{"formula": "magnesium-doped Hf0.5Zr0.5O2 in the polar Pca2_1 phase, Mg on 6.25% of cation sites with compensating V_O on 3.12% of O sites", "case": "ε = +2% (biaxial), (001) film, Hf15Zr15Mg2O62 SQS supercell, uniform P reversal along the tetragonal-mediated path", "xc": "r2SCAN+rVV10", "remark": "the tetragonal structure is distorted", "average displacement of the anions with respect to the cations [angstrom]": 0.466, "effective charge of an anion over its travel [e]": -1.90}
{"formula": "polar orthorhombic (Pca21) HfO2 with La on 6.25% of the cation sites and compensating vacancies on 1.56% of the O sites", "case": "(111) film at -2% biaxial strain, one quasi-random Hf30La2O63 cell, uniform polarization reversal with the polar and spacer layers swapping roles", "xc": "r2SCAN+rVV10", "average displacement of the anions with respect to the cations [angstrom]": 0.566, "effective charge of an anion over its travel [e]": -1.95}
{"formula": "Sr- and Ta-codoped o-HfO2 (Pca2₁), Sr at 3.12% and Ta at 6.25% of the cation sublattice", "case": "σ = 0, Hf29Ta2SrO64 SQS (one configuration), homogeneous P reversal through P4_2/nmc", "xc": "r2SCAN+rVV10", "average displacement of the anions with respect to the cations [angstrom]": 0.574, "effective charge of an anion over its travel [e]": -1.95}
{"formula": "Al- and Mo-codoped o-HfO2 (Pca2₁), Al at 6.25% and Mo at 3.12% of the cation sublattice", "case": "unstressed, a single quasi-random Hf29Al2MoO64 supercell, uniform P reversal in which polar and spacer layers trade places", "xc": "r2SCAN+rVV10", "average displacement of the anions with respect to the cations [angstrom]": 0.486, "effective charge of an anion over its travel [e]": -1.94}
{"formula": "polar orthorhombic (Pca21) Hf0.75Zr0.25O2 with Sr on 3.12% of the cation sites and compensating vacancies on 1.56% of the O sites", "case": "stress-free, one quasi-random Hf23Zr8SrO63 cell, uniform polarization reversal with oxygen crossing the cation planes, through Pbcm", "xc": "r2SCAN+rVV10", "average displacement of the anions with respect to the cations [angstrom]": 0.686, "effective charge of an anion over its travel [e]": -2.03}
{"formula": "Hf-doped wurtzite AlN with Hf on 6.25% of cation sites and charge-compensating vacancies on 2.08% of cation sites", "case": "(0001) thin film, in-plane biaxial strain -2%, one Al44Hf3N48 quasirandom supercell, homogeneous ferroelectric switching along the path through the planar h-BN-like configuration", "xc": "r2SCAN+rVV10", "average displacement of the anions with respect to the cations [angstrom]": 1.225, "effective charge of an anion over its travel [e]": -2.92}
{"formula": "Y- and Mo-codoped o-HfO2 (Pca2₁), Y at 6.25% and Mo at 3.12% of the cation sublattice", "case": "σ = 0, Hf29Y2MoO64 SQS (one configuration), homogeneous P reversal through P4_2/nmc", "xc": "r2SCAN+rVV10", "average displacement of the anions with respect to the cations [angstrom]": 0.567, "effective charge of an anion over its travel [e]": -1.95}
{"formula": "Sr- and Ta-codoped o-ZrO2 (Pca2₁), Sr at 3.12% and Ta at 6.25% of the cation sublattice", "case": "σ = 0, Zr29Ta2SrO64 SQS (one configuration), homogeneous P reversal through P4_2/nmc", "xc": "r2SCAN+rVV10", "average displacement of the anions with respect to the cations [angstrom]": 0.576, "effective charge of an anion over its travel [e]": -1.97}
{"formula": "Pca21 HfO2 with N replacing 1.56% of the anions and F replacing 1.56% of the anions", "case": "stress-free Hf32O62NF supercell, uniform polarization switching with interchange of the polar and nonpolar layers", "xc": "r2SCAN+rVV10", "average displacement of the anions with respect to the cations [angstrom]": 0.566, "effective charge of an anion over its travel [e]": -1.94}
{"formula": "polar orthorhombic (Pca21) ZrO2 with Ga on 6.25% of the cation sites and compensating vacancies on 1.56% of the O sites", "case": "(111) film at 0% biaxial strain, one quasi-random Zr30Ga2O63 cell, uniform polarization reversal with oxygen crossing the cation planes, through Pbcm", "xc": "r2SCAN+rVV10", "average displacement of the anions with respect to the cations [angstrom]": 0.763, "effective charge of an anion over its travel [e]": -2.01}